Computed values

r2SCAN predicts that monoclinic BaAuO₂ (space group C2/m, no. 12) (temp. 300 K) has a lattice thermal conductivity of 3.5 W m⁻¹ K⁻¹, a lattice contribution to thermal conductivity in the isotopically pure limit of 3.5 W m⁻¹ K⁻¹, a lattice thermal conductivity including grain-boundary scattering (100 nm grains) of 2.7 W m⁻¹ K⁻¹, a phonon thermal diffusivity of 1.8 mm²/s, a ρc_v of 1.98 MJ/(m³ K) and a mode-heat-capacity-weighted average anharmonic linewidth as a percentage of frequency of 3.2.

r2SCAN gives the F 1s XPS peak of tetragonal BaAlGeF (space group P4/nmm, no. 129) (reference: LiF, in space group 225) a core-level binding energy shift of 3.30 eV, a core-level binding energy shift due to initial-state effects of 5.20 eV and a final-state contribution to the core-level shift of -1.90 eV.